DFT results

compound  system  functional  remark  result
a-In–Ga–Zn–O with cation ratio In:Ga:Zn = 5:1:3  O atom (bonded to 1 In and 2 Ga; 3.12 Å from the defect) at an O vacancy with one H 2.4 Å away (charge -1; as H on metal; the missing O was bonded to 2 In, 1 Ga and 1 Zn; the metals nearest to the vacant site are In at 1.5 Å, In at 1.8 Å, Zn at 2.6 Å, Ga at 2.9 Å and Zn at 3.7 Å)  LAK on r2SCAN geometries  such values missed their lab check; a learned potential made the glass; it may ionize in a larger cell; metals trap two of the electrons, and in HSE06 such forms are almost never as stable as charge +1  electric quadrupole coupling constant C_Q of the O-17 nucleus 4.94 MHz
amorphous In-Ga-Zn oxide (In:Ga:Zn = 2:3:1)  O atom (bonded to 1 In, 2 Ga and 1 Zn; 2.98 Å from the defect) at interstitial H (charge -1; as H on metal; nearest metals Ga at 1.6 Å, In at 2.0 Å, Zn at 3.0 Å, Ga at 3.1 Å and In at 3.5 Å)  HSE06 on r2SCAN geometries  such values missed their lab check; a learned potential made the glass; usually not the lowest form at this charge; includes a lasting rearrangement of the glass  electric quadrupole coupling constant C_Q of the O-17 nucleus -3.71 MHz
amorphous oxide of Ga and Zn in the atomic ratio 2:1  O atom (bonded to 2 Ga and 1 Zn at 1.80 to 1.91 Å), pristine, quenched model 4  HSE06 on r2SCAN geometries  such values missed their lab check; a learned potential made the glass  electric quadrupole coupling constant C_Q of the O-17 nucleus 4.89 MHz
amorphous Ga2O3 (a-Ga2O3)  O atom (bonded to 3 Ga at 1.86 to 1.89 Å), pristine, quenched model 5  HSE06 on r2SCAN geometries  such values missed their lab check; a learned potential made the glass  electric quadrupole coupling constant C_Q of the O-17 nucleus 5.87 MHz
amorphous oxide of Ga and Zn in the atomic ratio 1:2  O atom (bonded to 2 Ga and 2 Zn; 3.19 Å from the defect) at interstitial H (charge +1; as a hydroxyl; nearest metals Zn at 2.4 Å, Zn at 2.5 Å, Zn at 2.6 Å, Zn at 3.2 Å and Zn at 3.2 Å)  r2SCAN  such values missed their lab check; a learned potential made the glass  electric quadrupole coupling constant C_Q of the O-17 nucleus 3.82 MHz; quadrupolar asymmetry 0.41
amorphous oxide of In and Zn in the atomic ratio 1:1  O atom (bonded to 2 In and 2 Zn; 2.49 Å from the defect) at an O vacancy with one H 4.1 Å away (charge -1; as H on metal; the missing O was bonded to 2 In and 2 Zn; the metals nearest to the vacant site are Zn at 1.6 Å, In at 1.8 Å, In at 2.5 Å, In at 3.1 Å and Zn at 3.3 Å)  r2SCAN  such values missed their lab check; a learned potential made the glass; metals trap two of the electrons, and in HSE06 such forms are almost never as stable as charge +1  electric quadrupole coupling constant C_Q of the O-17 nucleus -2.62 MHz; quadrupolar asymmetry 0.66
amorphous oxide of Ga and Zn in the atomic ratio 5:1  O atom (bonded to 2 Ga and 1 Zn at 1.85 to 2.00 Å) (the higher in coupling of 2 such), pristine, quenched model 7  HSE06 on r2SCAN geometries  such values missed their lab check; a learned potential made the glass  electric quadrupole coupling constant C_Q of the O-17 nucleus 5.61 MHz
a-In–Ga–Zn–O with cation ratio In:Ga:Zn = 3:2:1  O atom (bonded to 3 In and 1 Zn; 2.69 Å from the defect) at interstitial H (charge +1; as a hydroxyl; nearest metals In at 2.6 Å, In at 2.6 Å, Ga at 2.6 Å, Ga at 2.7 Å and In at 3.0 Å)  LAK on r2SCAN geometries  such values missed their lab check; a learned potential made the glass; the sign means little, as η is near 1  electric quadrupole coupling constant C_Q of the O-17 nucleus -2.86 MHz
amorphous In-Zn oxide (In:Zn = 1:3)  O atom (bonded to 1 In and 3 Zn; 3.79 Å from the defect) at an O vacancy holding one H (charge -1; as H on metal; the missing O was bonded to 2 In and 2 Zn; nearest metals Zn at 2.1 Å, In at 2.2 Å, In at 2.3 Å, Zn at 2.8 Å and Zn at 3.0 Å)  r2SCAN  such values missed their lab check; a learned potential made the glass; it may ionize in a larger cell; metals trap two of the electrons, and in HSE06 such forms are almost never as stable as charge +1; the sign means little, as η is near 1  electric quadrupole coupling constant C_Q of the O-17 nucleus -3.72 MHz; quadrupolar asymmetry 0.92
a-In–Ga–Zn–O with cation ratio In:Ga:Zn = 1:2:1  O atom (bonded to 2 Ga and 1 Zn; 3.36 Å from the defect) at an O vacancy holding one H (charge -1; as H on metal; the missing O was bonded to 1 In, 1 Ga and 1 Zn; nearest metals Ga at 1.6 Å, Zn at 1.7 Å, In at 2.5 Å, Zn at 3.2 Å and Ga at 3.2 Å)  HSE06 on r2SCAN geometries  such values missed their lab check; a learned potential made the glass; metals trap two of the electrons, and in HSE06 such forms are almost never as stable as charge +1  electric quadrupole coupling constant C_Q of the O-17 nucleus 6.60 MHz
amorphous In-Ga-Zn oxide (In:Ga:Zn = 1:1:2)  O atom (bonded to 1 Ga and 3 Zn; 3.06 Å from the defect) (the higher in coupling of 2 such) at interstitial H (charge -1; as H on metal; nearest metals Zn at 1.6 Å, In at 1.9 Å, Ga at 2.5 Å, Ga at 3.0 Å and Ga at 3.4 Å)  r2SCAN  such values missed their lab check; a learned potential made the glass; usually not the lowest form at this charge; includes a lasting rearrangement of the glass  electric quadrupole coupling constant C_Q of the O-17 nucleus -1.36 MHz; quadrupolar asymmetry 0.79
a-In–Ga–Zn–O with cation ratio In:Ga:Zn = 10:1:1  O atom (bonded to 4 In; 3.76 Å from the defect) at an O vacancy (charge +2; the missing O was bonded to 2 In and 1 Zn; nearest metals Zn at 2.2 Å, In at 2.3 Å, In at 2.9 Å, Ga at 3.0 Å and In at 3.6 Å)  LAK on r2SCAN geometries  such values missed their lab check; a learned potential made the glass  electric quadrupole coupling constant C_Q of the O-17 nucleus 1.97 MHz